With PBEsol, we obtain for Ga2AlP2N in I-4m2 (remark: doubtful) a mean electronic relative permittivity of 10.59, a mean lattice thermal conductivity at 300 K of 22.79 W/(m K), a lattice thermal conductivity across the c axis at 300 K of 25.17 W/(m K), a mean lattice thermal conductivity at 300 K with a single isotope of each element of 23.24 W/(m K) and a long-wavelength refractive index (mean over directions) of 3.254.